Calculated properties

At the rev-vdW-DF2//r2SCAN+rVV10 level, the reaction HfCl4 → HfCl3* + Cl* on amorphous HfO2 with a surface F density of 6.7 nm⁻² (cell footprint 1.19 nm²) (remark: r2SCAN+rVV10 missed its lab check on barriers; a lower path may exist; an unconfirmed saddle; includes a rearrangement of the surface; one patch of a glass that a learned potential made; the saddle may be that of another motion; the slab has a lower form) shows an Ea from the adsorbed state of 0.50 eV.